{"formula": "amorphous Ga₂O₃", "case": "O atom (bonded to 3 Ga; 3.42 Å from the defect) at an O vacancy with one H 2.3 Å away (charge -1; as H on metal; the missing O was bonded to 3 Ga; the metals nearest to the vacant site are Ga at 1.0 Å, Ga at 1.7 Å, Ga at 3.0 Å, Ga at 3.5 Å and Ga at 3.6 Å)", "xc": "DFT-r2SCAN", "remark": "such values missed their lab check; a learned potential made the glass; metals trap two of the electrons; includes a lasting rearrangement of the glass", "¹⁷O quadrupolar coupling constant C_Q [MHz]": 6.15, "EFG asymmetry parameter η": 0.59}
{"formula": "clean TiN(100) surface", "case": "C atom (in C2H5; bonded to 3 H and C; one of 2 alike) of the adsorbed product of the step ZnEt* → Zn* + Et* (earlier: ZnEt2 dissociates at its bond to Et), adsorbed at an areal density of 0.86/nm²", "xc": "r2SCAN+rVV10", "remark": "the product may have lower forms", "min. C-H bond distance [Å]": 1.09, "longest C–H bond length [Å]": 1.11, "r(C-C) [Å]": 1.52, "z coordinate relative to the highest non-hydrogen atom of the slab without adsorbate [Å]": 2.8}
{"formula": "pre-reaction complex of the gas-phase oxidative addition MoI₄ + N₂H₄ → Mo(NH₂)₂I₄", "case": "triplet state", "xc": "ωB97M-V//ωB97X-D3(BJ)", "remark": "not checked against measurements", "298 K enthalpy referenced to the isolated reactants [kJ/mol]": -106.9}
{"formula": "N1 Zr1", "sg": "Fm3̄m, No. 225", "case": "vacancy-mediated Cd diffusion, Zr-site species + V_Zr pair, chemical-potential range cut off by elemental precipitation or spontaneous vacancies, stability against other compounds not imposed", "xc": "RPBE on r2SCAN geometries", "remark": "the same calculation in r2SCAN missed its lab check; diffusion in real samples may be far faster", "diffusion activation energy at the equilibrium vacancy concentration under Zr-rich conditions [eV]": 5.66, "diffusion activation energy at the equilibrium vacancy concentration under N-rich conditions [eV]": 3.69}
{"formula": "pristine (1̄11) facet of m-HfO₂", "case": "O atom (bonded to C; 2.7 Å above the adsorbate-free surface's top heavy atom; one of 2 alike) of intact adsorbed W(CO)6, adsorbed at an areal density of 0.76/nm²", "xc": "HSE06 ΔSCF on r2SCAN+rVV10 geometries", "remark": "its lab check passed, but had no case like this", "O 1s core ionization energy (relative to the vacuum level of the surface with no adsorbate, calibrated using one experimental peak) [eV]": 538.39, "XPS chemical shift of O 1s from the substrate component [eV]": 2.91}
{"formula": "alpha-GaN", "case": "Pt-on-Ga substitution, charge q = 0, 2S = 3", "xc": "PBEsol (partly with r2SCAN force constants) + T-matrix", "remark": "not checked against measurements; leaves out scattering by the defect's spin or reorientation", "f_res,min from the phonon scattering phase shifts, sharp or broad resonance [THz]": 1.9}
{"formula": "amorphous oxide of Ga and Zn in the atomic ratio 1:5", "case": "Zn atom (with a share of the trapped electrons; neighbours O at 1.96 and 2.00 Å; H at 2.09 Å; nearest metal Zn at 2.46 Å; 1.55 Å from the defect) at an O vacancy holding one H (charge -1; as H on metal; the missing O was bonded to 4 Zn; nearest metals Zn at 1.6 Å, Zn at 1.8 Å, Zn at 2.1 Å, Zn at 2.3 Å and Zn at 3.1 Å)", "xc": "HSE06 on r2SCAN geometries", "remark": "such values missed their lab check; a learned potential made the glass; it may ionize in a larger cell; metals trap two of the electrons, and in HSE06 such forms are almost never as stable as charge +1", "C_Q(⁶⁷Zn) [MHz]": 28.1, "EFG asymmetry parameter η": 0.53}
{"formula": "gas-phase dissociative electron attachment e⁻ + Cu(nacnac)(PF3) → Cu(nacnac) + PF3⁻", "case": "nacnac: N,N'-dimethyl-2,4-pentanediiminato", "xc": "B2GP-PLYP-D3(BJ)//ωB97X-D3(BJ)", "remark": "not checked against measurements", "0 K thermochemical threshold energy [eV]": 1.78}
{"formula": "zinc-blende BN", "case": "Mn-on-B substitution, charge -1, spin 5/2, about Td symmetry, nucleus: N with 4 B at 1.56 to 1.59 Å, 3.0 Å from the atom with the most spin, mean of 12 alike", "xc": "PBEsol on HSE06 geometries", "¹⁴N isotropic hyperfine coupling constant [MHz]": 0.62, "¹⁴N anisotropic hyperfine constant b (A∥ = a + 2b) [MHz]": 0.21, "CQ(¹⁴N) [MHz]": -0.21, "spin-up minus spin-down electron count in the atom's Voronoi cell [electrons]": 0.009}
{"formula": "amorphous phase of In-Ga-Zn-O with 2:1:3 cation stoichiometry", "case": "O atom (neighbours Ga at 1.90 Å (which has 5 O), Zn at 1.91 Å (5 O), Zn at 1.92 Å (4 O)), no defects, quench #2, broadening = 1 eV, energy calibrated to expt. ZnO peak", "xc": "LAK with a full core hole on r2SCAN geometries", "remark": "not checked against measurements; a learned potential made the glass", "O K-edge XANES peak height (absolute cross section, peak 1 of 2) [Mb]": 0.88, "O K-edge XANES peak height (absolute cross section, 2nd of 2 peaks) [Mb]": 0.83}
{"formula": "C1 Hf1", "sg": "Fm3̄m, No. 225", "case": "In-on-Hf substitution", "xc": "DFT-r2SCAN", "remark": "not checked against measurements", "dissolution energy of In with elemental bulk In and Hf as reference states [eV]": 6.25}
{"formula": "monoclinic ZrO₂", "case": "Mg-on-Zr substitution complexed with a N-on-O substitution, lowest formation energy configuration for each q", "xc": "DFT-r2SCAN", "remark": "the supercell may bias an open shell's anisotropy; not checked against measurements", "biaxial strain coefficient of the formation energy ((001) plane, tensile strain positive) in charge state +2, Fermi energy at the valence-band maximum [meV/%]": -81, "strain derivative of the defect formation energy under uniaxial tension along [100], charge state +2, Fermi level at the VBM [meV/%]": -15}
{"formula": "N₂H₄ adsorbed on the (101̄5) surface of Ru precovered with 1.2 chd per nm²", "case": "1.69 nm² cell, chd: 1,3-cyclohexadiene", "xc": "r2SCAN+rVV10//rev-vdW-DF2", "remark": "the same calculation in rev-vdW-DF2 missed its lab check on clean surfaces; the clean surface's cell may differ in width", "ΔΔE_ads vs. clean surface (positive = weaker binding) [eV]": 0.47}
{"formula": "(NH₂ + H)/Si(100)-(2×1) (one pair per dimer, all NH₂ on one side of the row)", "case": "F atom (bonded to Si of the surface; one of 2 alike) of reacted SF6 (split into F4S (with no bond to the surface) and 2 × F (on Si)), adsorbed at an areal density of 0.85/nm²", "xc": "r2SCAN on r2SCAN+rVV10 geometries", "remark": "other products may be lower", "atoms-in-molecules (AIM) charge on F in the ground state [e]": -0.85, "final-state Bader charge of F, including the core-hole charge [e]": -0.04, "change in adsorbate Bader electron population from the ground state to the core-hole state (overestimates electron transfer)": 0.19, "spread of the F 1s initial-state shifts across like atoms (highest minus lowest) [eV]": 0.22}
{"formula": "clean Mo(110) surface", "case": "gain peak (mostly the symmetric C-H stretch of CH3 bonded to Pt) in the infrared difference spectrum (after less before, reacting groups only, field normal to the surface, 20 cm-1 line width) of the step Pt(MeCp)Me3 → Pt(MeCp)Me2* + Me*, lateral cell size 1.1 nm²", "xc": "r2SCAN+rVV10", "remark": "such values missed their lab check in r2SCAN+rVV10; other bonds also changed, which the equation doesn't show; the product may have lower forms", "harmonic wavenumber [cm^-1]": 2990}
{"formula": "the product complex of the gas-phase silylation Cu(iPr-amd) + Si2Cl6 → Cu(SiCl3) + SiCl3N(C(CH3)(NCH(CH3)2))(CH(CH3)2)", "case": "singlet; iPr-amd: N,N'-diisopropylacetamidinate", "xc": "PBE0-D3(BJ)//ωB97X-D3(BJ)", "remark": "not checked against measurements", "298 K enthalpy referenced to the isolated reactants [kJ/mol]": -234.1}
{"formula": "a single Al adatom at an A step (with a square microfacet), with Zn in every second site of its edge, of Al(111)", "xc": "r2SCAN+rVV10", "remark": "this method missed its lab check on barriers; the adatom is metastable, as it's lower once it enters or rearranges the surface; the added element's arrangement is assumed", "upper-terrace diffusion barrier (hopping) [eV]": 0.030, "barrier to adatom hopping along the ascending step edge, on the lower terrace side [eV]": 0.467, "energy barrier for an adatom at the upper step edge to descend by exchange with a step-edge atom [eV]": 0.000, "Schwoebel barrier for exchange at the step edge (descent saddle less terrace saddle) [eV]": 0.011}
{"formula": "interstitial Zn in amorphous W₄N", "case": "starting positions at the largest voids, after relaxation, mean over sites", "xc": "PBEsol on r2SCAN geometries", "remark": "not checked against measurements; a learned potential made the glass", "solution energy relative to bulk Zn [eV]": 0.78}
{"formula": "Zn substituting for Ta in amorphous Ru₅₀Ta₅₀", "case": "mean across local environments, one per site", "xc": "PBEsol on r2SCAN geometries", "remark": "not checked against measurements; a learned potential made the glass; only 2 sites gave a value", "E_f of the substitutional defect relative to bulk Zn and bulk Ta [eV]": 0.64}
{"formula": "isolated slab with 6 metal-atom layers built from bulk P42/nmc Hf₀.₅Zr₀.₅O₂ in the (101) orientation", "case": "indexed on a 3.6 × 3.6 × 5.2 Å cell, Hf and Zr in alternate planes, bare, doped with 1 Si for Hf per 45 Å² cell, dopants in the outermost cation layer", "xc": "one-shot HSE06 on r2SCAN+rVV10 orbitals and geometries", "remark": "not checked against measurements; the doped film is only metastable", "reaction energy for Si doping from alpha-cristobalite, expelling monoclinic-phase HfO₂ [eV per Si]": 0.494}
{"formula": "gaseous Mo(CO)5(NMe3)", "case": "name: pentacarbonyl(trimethylamine)molybdenum", "xc": "ωB97M-V//ωB97X-D3(BJ)", "remark": "not checked against measurements", "first vertical ionization energy [eV]": 7.39, "vertical electron affinity [eV]": 0.10, "adiabatic EA (anion relaxes to weakly associated fragments) [eV]": 0.65, "vertical electron detachment energy of the weakly bound anionic fragment complex [eV]": 2.01}
{"formula": "ordered Hf₀.₅Zr₀.₅O₂", "sg": "Pc, No. 7", "case": "F-on-O substitution complexed with an Y-on-Zr substitution, -2 charge state, polar o-phase, Hf and Zr ordered on alternate (001) planes, O site with O–Zr = 2.04–2.16 Å (×2) and O–Hf = 2.13 Å (×1)", "xc": "DFT-r2SCAN", "average net Bader charge of 2 oxygen atoms at a distance of 2.3 Å from the defect centre [e]": -1.34, "average net Bader charge of 3 oxygen atoms at a distance of 2.8 Å from the defect centre [e]": -1.36, "Zr Bader charge (one atom, 2.9 Å from the defect center) [e]": 2.23, "average net Bader charge of 2 oxygen atoms at a distance of 3.0 Å from the defect centre [e]": -1.33, "Hf Bader charge (one atom, 3.0 Å from the defect center) [e]": 2.65, "Hf Bader charge (one atom, 3.2 Å from the defect center) [e]": 2.65}
{"formula": "amorphous In-Ga-Zn oxide (In:Ga:Zn = 4:1:1)", "case": "O atom (bonded to 1 In and 2 Zn; 3.09 Å from the defect) at interstitial H (charge +1; as a hydroxyl; nearest metals In at 2.5 Å, In at 2.5 Å, In at 2.8 Å, In at 3.0 Å and In at 3.3 Å)", "xc": "LAK on r2SCAN geometries", "remark": "such values missed their lab check; a learned potential made the glass", "¹⁷O quadrupolar coupling constant C_Q [MHz]": 4.92}
{"formula": "hydroxylated hexagonal La2O3(0001), with 10.0 OH per nm²", "case": "reaction O-Zr(C5H5)(NMe2)2* + H2O → O-Zr(C5H5)(NMe2)(OH)* + HNMe2 (co-reactant's ligand exchange; following O-H* + ZrCp(NMe2)3 → O-Zr(C5H5)(NMe2)2* + HNMe2; the grafted Zr is bonded to one O and one OH of the surface), 1.20 nm² cell", "xc": "transition-state theory on r2SCAN+rVV10", "remark": "this method missed its lab check on barriers; the barrier may be largely the molecule's release from another site", "log10 k_ads→TS (k in s⁻¹) at 100 °C": 8.8, "log10 k_ads→TS (k in s⁻¹) at 200 °C": 9.8, "log10 k_ads→TS (k in s⁻¹) at 300 °C": 10.4, "log10 k_ads→TS (k in s⁻¹) at 400 °C": 10.9}